Simulation summary

Within HSE06, Te at the S position (Te_S) in molybdenite (MoS2) (space group P63/mmc, No. 194) is found to have an only stable charge state q of 0.00 e. Within HSE06, Ti at the Si position (Ti_Si) in 3C-SiC (space group F-43m, No. 216) (remark: this method missed its lab check) is found to have an only stable charge state q of 0.00 e.